Relaxed structures from a DFT study of interstitial C at the Lomer edge dislocation in Ge (Fd-3m)

They can include metastable forms and reference structures, such as a clean host or a free molecule. Learned potentials proposed many of the starting structures, and made any amorphous part.

The defect in the dipole's cell (CGe560, charge -2), relaxed in r2SCAN:
561
Lattice="19.962 -20.1924 -2.0262 19.9653 20.1924 1.9898 0 0 16.0607" pbc="T T T"
Ge 30.604 -5.133 -0.259
Ge 34.779 -4.955 -0.051
Ge 20.043 -18.025 -0.018
Ge 22.146 -16.585 -0.02
Ge 18.188 -16.51 -0.008
Ge 20.495 -12.253 -0.017
Ge 24.493 -12.281 -0.018
Ge 16.589 -12.193 -0.016
Ge 12.659 -12.066 -0.014
Ge 26.558 -10.87 -0.014
Ge 18.562 -10.777 -0.017
Ge 22.505 -10.808 -0.02
Ge 10.643 -10.746 -0.013
Ge 14.664 -10.747 -0.015
Ge 8.643 -6.758 -0.011
Ge 12.644 -6.757 -0.015
Ge 16.525 -6.591 -0.017
Ge 20.407 -6.475 -0.022
Ge 28.505 -6.466 0.004
Ge 32.709 -6.463 0
Ge 24.452 -6.437 -0.029
Ge 10.643 -5.464 -0.012
Ge 6.778 -5.252 -0.01
Ge 14.51 -5.252 -0.014
Ge 18.364 -5.044 -0.02
Ge 22.352 -5.023 -0.025
Ge 26.439 -4.957 -0.04
Ge 9.398 -1.302 -0.011
Ge 11.89 -1.302 -0.012
Ge 5.632 -0.813 -0.005
Ge 15.655 -0.811 -0.016
Ge 1.602 -0.734 -0.005
Ge 19.686 -0.734 -0.02
Ge 23.718 -0.676 -0.022
Ge 37.498 -0.673 -0.039
Ge 27.675 -0.418 -0.027
Ge 33.541 -0.417 -0.036
Ge 30.609 -3.042 1.338
Ge 28.214 -1.911 1.882
Ge 33.004 -1.91 1.875
Ge 19.666 -19.437 1.986
Ge 22.328 -15.154 1.99
Ge 18.366 -15.103 1.998
Ge 20.402 -13.676 1.993
Ge 24.417 -13.741 1.99
Ge 16.518 -13.564 1.993
Ge 10.643 -9.408 1.994
Ge 14.666 -9.404 1.99
Ge 18.566 -9.38 1.989
Ge 22.512 -9.35 1.984
Ge 26.555 -9.382 2.007
Ge 30.608 -9.37 1.998
Ge 8.628 -8.088 1.996
Ge 12.658 -8.087 1.993
Ge 16.592 -7.962 1.991
Ge 20.497 -7.904 1.987
Ge 24.517 -7.907 1.984
Ge 28.558 -7.894 2.033
Ge 10.644 -4.163 1.996
Ge 6.866 -3.891 1.998
Ge 14.423 -3.891 1.994
Ge 18.18 -3.627 1.988
Ge 22.167 -3.587 1.982
Ge 26.29 -3.49 1.968
Ge 34.928 -3.49 1.959
Ge 8.871 -2.589 1.997
Ge 12.417 -2.591 1.996
Ge 5.185 -2.21 2.001
Ge 16.103 -2.208 1.991
Ge 20.058 -2.144 1.986
Ge 24.087 -2.103 1.978
Ge 37.128 -2.102 1.961
Ge 8.271 1.976 2.002
Ge 13.017 1.976 1.996
Ge 4.1 2.119 2.005
Ge 17.189 2.119 1.991
Ge 21.208 2.167 1.989
Ge 25.122 2.271 2.007
Ge 36.093 2.273 1.995
Ge 28.841 2.636 1.972
Ge 32.374 2.634 1.971
Ge 10.643 3.24 2.001
Ge 6.298 3.498 2.003
Ge 14.99 3.498 1.997
Ge 19.103 3.609 1.992
Ge 23.061 3.683 1.997
Ge 26.829 3.928 1.979
Ge 34.385 3.928 1.975
Ge 30.608 4.212 1.981
Ge 8.617 7.814 2.006
Ge 12.673 7.814 2.002
Ge 16.759 7.911 1.998
Ge 20.758 7.939 1.989
Ge 24.662 7.999 1.982
Ge 28.594 8.125 1.979
Ge 10.645 9.314 2.008
Ge 14.692 9.323 2.006
Ge 18.746 9.383 1.993
Ge 22.689 9.417 1.984
Ge 26.587 9.444 1.981
Ge 24.728 13.601 1.98
Ge 20.846 13.718 1.986
Ge 16.801 13.757 1.983
Ge 22.888 15.148 1.984
Ge 18.9 15.17 1.984
Ge 30.608 -4.673 3.765
Ge 20.035 -18.032 3.996
Ge 22.139 -16.589 3.994
Ge 18.166 -16.535 3.994
Ge 24.492 -12.28 4.003
Ge 16.589 -12.189 3.997
Ge 20.5 -12.245 3.996
Ge 12.66 -12.059 3.999
Ge 26.556 -10.866 4.011
Ge 18.564 -10.774 3.997
Ge 22.51 -10.802 3.995
Ge 10.643 -10.742 4.001
Ge 14.666 -10.741 3.998
Ge 8.643 -6.758 4.004
Ge 12.644 -6.757 4.001
Ge 16.525 -6.591 3.999
Ge 20.406 -6.475 3.994
Ge 24.448 -6.433 3.989
Ge 28.608 -6.294 3.984
Ge 32.61 -6.294 3.982
Ge 10.643 -5.464 4.003
Ge 6.778 -5.252 4.005
Ge 14.51 -5.252 4.001
Ge 18.364 -5.044 3.996
Ge 22.35 -5.021 3.992
Ge 26.435 -4.956 3.982
Ge 34.781 -4.955 3.973
Ge 9.397 -1.302 4.005
Ge 11.891 -1.302 4.004
Ge 5.628 -0.813 4.01
Ge 15.66 -0.812 3.999
Ge 1.591 -0.737 4.01
Ge 19.698 -0.737 3.996
Ge 23.744 -0.689 3.99
Ge 37.473 -0.687 3.973
Ge 27.854 -0.56 3.959
Ge 33.363 -0.559 3.952
Ge 7.859 0.561 4.009
Ge 13.429 0.561 4.002
Ge 3.75 0.7 4.012
Ge 17.538 0.702 3.998
Ge 21.585 0.755 3.992
Ge 25.614 0.837 3.983
Ge 35.603 0.838 3.972
Ge 29.362 1.332 3.974
Ge 31.854 1.331 3.972
Ge 10.645 4.773 4.011
Ge 6.431 4.958 4.013
Ge 14.858 4.958 4.006
Ge 18.923 5.039 4.001
Ge 22.885 5.089 4.002
Ge 26.746 5.288 3.987
Ge 34.47 5.288 3.983
Ge 30.609 5.505 3.99
Ge 8.59 6.303 4.015
Ge 12.698 6.303 4.012
Ge 16.832 6.452 4.008
Ge 20.849 6.517 4.001
Ge 24.732 6.629 3.99
Ge 28.608 6.797 3.989
Ge 32.608 6.799 3.985
Ge 14.698 10.809 4.027
Ge 18.739 10.843 3.996
Ge 22.686 10.814 3.99
Ge 26.586 10.787 3.987
Ge 24.66 12.231 3.988
Ge 16.735 12.286 3.997
Ge 20.754 12.289 3.993
Ge 19.087 16.606 3.992
Ge 23.074 16.565 3.993
Ge 21.195 18.048 3.991
Ge 12.695 12.299 4.057
Ge 19.665 -19.438 6.003
Ge 22.324 -15.157 6.003
Ge 18.364 -15.104 5.992
Ge 20.401 -13.676 5.998
Ge 24.412 -13.746 6.004
Ge 16.518 -13.562 6.003
Ge 10.643 -9.407 6.009
Ge 14.666 -9.404 6.006
Ge 18.567 -9.38 6.005
Ge 22.514 -9.348 6.001
Ge 26.581 -9.339 6.006
Ge 30.607 -9.329 6.001
Ge 8.627 -8.088 6.012
Ge 12.658 -8.087 6.008
Ge 16.593 -7.962 6.006
Ge 20.498 -7.903 6.003
Ge 24.516 -7.902 6
Ge 28.589 -7.809 5.996
Ge 10.644 -4.163 6.011
Ge 6.865 -3.891 6.013
Ge 14.424 -3.891 6.009
Ge 18.183 -3.627 6.004
Ge 22.172 -3.587 6.001
Ge 26.297 -3.489 5.992
Ge 34.92 -3.488 5.984
Ge 30.608 -3.288 5.967
Ge 8.871 -2.59 6.012
Ge 12.417 -2.591 6.011
Ge 5.183 -2.21 6.017
Ge 16.105 -2.209 6.006
Ge 20.063 -2.144 6.004
Ge 24.094 -2.105 6.001
Ge 37.121 -2.104 5.983
Ge 28.27 -1.962 5.991
Ge 32.945 -1.963 5.984
Ge 8.27 1.975 6.018
Ge 13.02 1.975 6.011
Ge 4.096 2.117 6.02
Ge 17.193 2.118 6.006
Ge 21.217 2.16 6.001
Ge 25.16 2.231 5.994
Ge 36.055 2.233 5.982
Ge 28.836 2.613 5.988
Ge 32.38 2.611 5.987
Ge 10.644 3.238 6.016
Ge 6.295 3.496 6.018
Ge 14.993 3.496 6.012
Ge 19.111 3.604 6.006
Ge 23.084 3.658 5.999
Ge 26.834 3.922 5.992
Ge 34.38 3.922 5.988
Ge 30.608 4.189 5.988
Ge 8.617 7.819 6.026
Ge 12.673 7.819 6.023
Ge 16.759 7.912 6.021
Ge 20.75 7.949 6.001
Ge 24.662 8.003 5.996
Ge 28.591 8.132 5.992
Ge 10.645 9.322 6.03
Ge 14.696 9.326 6.032
Ge 18.74 9.392 6.005
Ge 22.687 9.419 5.998
Ge 26.585 9.45 5.994
Ge 24.729 13.601 5.996
Ge 20.846 13.718 6.002
Ge 16.806 13.758 6.004
Ge 22.888 15.148 6
Ge 18.902 15.172 6
Ge 20.038 -18.027 8.009
Ge 22.142 -16.59 8.008
Ge 18.185 -16.511 7.996
Ge 24.496 -12.275 8.005
Ge 16.589 -12.192 8.011
Ge 20.497 -12.249 8.008
Ge 12.659 -12.065 8.011
Ge 26.561 -10.855 8.004
Ge 18.563 -10.776 8.012
Ge 22.507 -10.804 8.008
Ge 10.643 -10.745 8.015
Ge 14.664 -10.746 8.012
Ge 8.643 -6.758 8.02
Ge 12.644 -6.757 8.017
Ge 16.525 -6.592 8.015
Ge 20.406 -6.475 8.011
Ge 24.446 -6.437 8.011
Ge 28.572 -6.31 8.025
Ge 32.645 -6.311 8.021
Ge 10.643 -5.464 8.019
Ge 6.777 -5.252 8.021
Ge 14.51 -5.253 8.017
Ge 18.364 -5.044 8.013
Ge 22.35 -5.02 8.012
Ge 26.42 -4.942 8.014
Ge 34.794 -4.942 8.004
Ge 9.397 -1.302 8.02
Ge 11.891 -1.303 8.019
Ge 5.627 -0.814 8.025
Ge 15.66 -0.813 8.014
Ge 1.59 -0.737 8.027
Ge 19.697 -0.737 8.013
Ge 23.743 -0.687 8.01
Ge 37.473 -0.686 7.993
Ge 27.845 -0.551 8.009
Ge 33.371 -0.551 8.001
Ge 7.858 0.559 8.024
Ge 13.429 0.56 8.017
Ge 3.749 0.699 8.027
Ge 17.537 0.701 8.013
Ge 21.584 0.755 8.01
Ge 25.61 0.841 8.005
Ge 35.606 0.841 7.993
Ge 29.361 1.333 8.002
Ge 31.853 1.332 8.001
Ge 10.645 4.773 8.025
Ge 6.429 4.956 8.027
Ge 14.861 4.956 8.02
Ge 18.928 5.034 8.014
Ge 22.885 5.09 7.994
Ge 26.745 5.288 7.997
Ge 34.471 5.289 7.992
Ge 30.609 5.506 7.985
Ge 8.589 6.301 8.028
Ge 12.7 6.301 8.024
Ge 16.84 6.445 8.022
Ge 20.849 6.519 8.003
Ge 24.732 6.63 8
Ge 28.607 6.798 7.994
Ge 32.608 6.799 7.991
Ge 18.738 10.843 8.014
Ge 22.685 10.814 8.006
Ge 26.586 10.787 8.003
Ge 14.671 10.853 8.026
Ge 24.659 12.231 8.004
Ge 16.735 12.289 8.015
Ge 20.752 12.289 8.009
Ge 12.663 12.383 8.017
Ge 19.081 16.606 8.01
Ge 23.071 16.566 8.008
Ge 21.19 18.048 8.008
Ge 30.608 -4.749 8.092
Ge 19.676 -19.433 10.018
Ge 22.327 -15.156 10.014
Ge 18.366 -15.102 10.011
Ge 20.401 -13.676 10.014
Ge 24.414 -13.745 10.01
Ge 16.519 -13.563 10.02
Ge 10.643 -9.411 10.024
Ge 14.666 -9.407 10.021
Ge 18.567 -9.381 10.02
Ge 22.513 -9.351 10.018
Ge 26.568 -9.361 10.011
Ge 30.608 -9.354 10.008
Ge 8.628 -8.09 10.027
Ge 12.658 -8.089 10.023
Ge 16.592 -7.964 10.022
Ge 20.498 -7.904 10.02
Ge 24.516 -7.904 10.022
Ge 28.576 -7.854 10.017
Ge 10.644 -4.164 10.027
Ge 6.866 -3.891 10.028
Ge 14.423 -3.892 10.025
Ge 18.18 -3.627 10.02
Ge 22.168 -3.586 10.02
Ge 26.286 -3.486 10.031
Ge 34.93 -3.487 10.022
Ge 8.871 -2.59 10.027
Ge 12.417 -2.592 10.026
Ge 5.184 -2.21 10.033
Ge 16.103 -2.209 10.022
Ge 20.059 -2.144 10.021
Ge 24.085 -2.099 10.025
Ge 37.128 -2.1 10.007
Ge 28.24 -1.941 10.049
Ge 32.975 -1.941 10.043
Ge 8.271 1.974 10.031
Ge 13.019 1.974 10.025
Ge 4.098 2.117 10.034
Ge 17.191 2.118 10.02
Ge 21.213 2.164 10.016
Ge 25.123 2.27 9.985
Ge 36.09 2.268 9.975
Ge 28.84 2.638 10.003
Ge 32.376 2.637 10
Ge 10.644 3.236 10.029
Ge 6.296 3.495 10.032
Ge 14.992 3.495 10.025
Ge 19.11 3.602 10.021
Ge 23.063 3.683 9.999
Ge 26.828 3.929 10.004
Ge 34.386 3.929 9.999
Ge 30.608 4.214 9.993
Ge 8.618 7.824 10.03
Ge 12.672 7.824 10.027
Ge 16.756 7.916 10.022
Ge 20.755 7.943 10.014
Ge 24.662 8 10.009
Ge 28.594 8.126 10.004
Ge 10.645 9.331 10.026
Ge 14.69 9.337 10.023
Ge 18.743 9.388 10.02
Ge 22.688 9.418 10.012
Ge 26.587 9.445 10.008
Ge 24.728 13.601 10.012
Ge 20.846 13.717 10.018
Ge 16.808 13.756 10.025
Ge 22.888 15.148 10.016
Ge 18.902 15.173 10.02
Ge 30.609 -3.258 10.226
Ge 20.044 -18.023 12.025
Ge 22.147 -16.586 12.023
Ge 18.187 -16.51 12.021
Ge 20.495 -12.253 12.025
Ge 24.491 -12.284 12.017
Ge 16.589 -12.193 12.028
Ge 12.659 -12.067 12.029
Ge 26.556 -10.874 12.012
Ge 18.563 -10.777 12.027
Ge 22.504 -10.809 12.023
Ge 10.643 -10.747 12.032
Ge 14.664 -10.746 12.029
Ge 8.643 -6.759 12.035
Ge 12.643 -6.758 12.031
Ge 16.524 -6.593 12.03
Ge 20.406 -6.475 12.027
Ge 24.448 -6.432 12.033
Ge 28.554 -6.368 12.034
Ge 32.662 -6.369 12.033
Ge 10.643 -5.465 12.034
Ge 6.778 -5.253 12.036
Ge 14.509 -5.253 12.032
Ge 18.362 -5.044 12.028
Ge 22.349 -5.021 12.03
Ge 26.432 -4.947 12.045
Ge 34.782 -4.947 12.036
Ge 9.398 -1.302 12.035
Ge 11.891 -1.303 12.034
Ge 5.63 -0.813 12.041
Ge 15.657 -0.812 12.03
Ge 1.597 -0.734 12.042
Ge 19.692 -0.734 12.027
Ge 23.73 -0.676 12.029
Ge 37.487 -0.674 12.01
Ge 27.739 -0.448 11.983
Ge 33.476 -0.449 11.978
Ge 7.86 0.56 12.039
Ge 13.428 0.56 12.033
Ge 3.754 0.701 12.042
Ge 17.534 0.702 12.028
Ge 21.577 0.758 12.026
Ge 25.553 0.901 11.989
Ge 35.663 0.901 11.979
Ge 29.358 1.346 12.006
Ge 31.859 1.346 12.005
Ge 10.644 4.772 12.035
Ge 6.431 4.957 12.038
Ge 14.858 4.957 12.031
Ge 18.924 5.038 12.025
Ge 22.885 5.089 12.014
Ge 26.744 5.289 12.013
Ge 34.471 5.289 12.009
Ge 30.609 5.506 12.007
Ge 8.59 6.302 12.035
Ge 12.697 6.302 12.032
Ge 16.834 6.448 12.027
Ge 20.85 6.516 12.021
Ge 24.731 6.63 12.017
Ge 28.608 6.797 12.012
Ge 32.608 6.799 12.008
Ge 14.685 10.831 12.03
Ge 18.74 10.841 12.03
Ge 22.685 10.813 12.021
Ge 26.587 10.784 12.017
Ge 24.66 12.229 12.019
Ge 12.677 12.34 12.04
Ge 16.735 12.289 12.036
Ge 20.753 12.289 12.026
Ge 19.085 16.606 12.03
Ge 23.073 16.565 12.025
Ge 21.193 18.048 12.025
Ge 30.606 -4.893 12.322
Ge 19.682 -19.432 14.033
Ge 22.329 -15.153 14.032
Ge 18.364 -15.104 14.036
Ge 20.4 -13.678 14.034
Ge 24.418 -13.741 14.03
Ge 16.519 -13.562 14.036
Ge 10.643 -9.411 14.04
Ge 14.665 -9.408 14.037
Ge 18.564 -9.383 14.036
Ge 22.506 -9.357 14.031
Ge 26.547 -9.394 14.025
Ge 30.607 -9.369 14.029
Ge 8.628 -8.09 14.043
Ge 12.657 -8.089 14.039
Ge 16.59 -7.964 14.037
Ge 20.494 -7.907 14.034
Ge 24.509 -7.917 14.031
Ge 28.544 -7.903 14.022
Ge 10.644 -4.163 14.041
Ge 6.865 -3.891 14.043
Ge 14.424 -3.89 14.039
Ge 18.183 -3.624 14.034
Ge 22.179 -3.575 14.033
Ge 26.336 -3.443 14.033
Ge 34.883 -3.44 14.023
Ge 8.87 -2.59 14.042
Ge 12.418 -2.591 14.041
Ge 5.184 -2.21 14.047
Ge 16.104 -2.208 14.037
Ge 20.062 -2.142 14.034
Ge 24.107 -2.095 14.037
Ge 37.111 -2.094 14.018
Ge 28.163 -1.727 14.023
Ge 33.05 -1.73 14.017
Ge 8.272 1.976 14.046
Ge 13.017 1.976 14.04
Ge 4.101 2.119 14.049
Ge 17.188 2.12 14.035
Ge 21.208 2.169 14.032
Ge 25.124 2.274 14.015
Ge 36.093 2.277 14.004
Ge 28.843 2.632 14.022
Ge 32.373 2.63 14.021
Ge 10.643 3.239 14.044
Ge 6.298 3.498 14.046
Ge 14.989 3.498 14.04
Ge 19.103 3.608 14.035
Ge 23.063 3.682 14.025
Ge 26.832 3.929 14.021
Ge 34.381 3.929 14.017
Ge 30.608 4.211 14.017
Ge 8.618 7.814 14.044
Ge 12.672 7.814 14.041
Ge 16.761 7.908 14.033
Ge 20.757 7.94 14.03
Ge 24.662 8 14.025
Ge 28.593 8.125 14.022
Ge 10.645 9.317 14.042
Ge 14.695 9.318 14.032
Ge 18.746 9.383 14.035
Ge 22.688 9.417 14.028
Ge 26.587 9.445 14.025
Ge 24.729 13.6 14.027
Ge 20.847 13.718 14.035
Ge 16.805 13.76 14.048
Ge 22.889 15.147 14.032
Ge 18.902 15.172 14.038
C 30.594 -4.247 14.113
Ge 30.605 -2.42 14.694
Ge 13.426 0.562 16.047
Ge 17.53 0.704 16.043
Ge 21.567 0.761 16.04
Ge 35.693 0.922 16.038
Ge 29.35 1.335 16.031
Ge 31.864 1.334 16.03
Ge 14.858 4.957 16.048
Ge 18.923 5.04 16.043
Ge 22.888 5.087 16.039
Ge 26.744 5.288 16.031
Ge 34.473 5.288 16.026
Ge 30.609 5.505 16.029
Ge 16.833 6.451 16.047
Ge 20.851 6.515 16.041
Ge 24.731 6.63 16.033
Ge 28.608 6.796 16.032
Ge 32.609 6.797 16.028
Ge 14.706 10.798 16.044
Ge 18.747 10.834 16.044
Ge 22.688 10.811 16.036
Ge 26.588 10.783 16.034
Ge 24.662 12.228 16.035
Ge 12.707 12.289 16.047
Ge 16.742 12.275 16.045
Ge 20.757 12.286 16.04
Ge 19.075 16.617 16.043
Ge 23.071 16.568 16.039
Ge 21.19 18.05 16.038
Ge 7.861 0.561 16.054
Ge 3.756 0.702 16.057
Ge 25.522 0.92 16.05
Ge 10.645 4.772 16.053
Ge 6.432 4.957 16.055
Ge 8.59 6.301 16.055
Ge 12.698 6.301 16.052
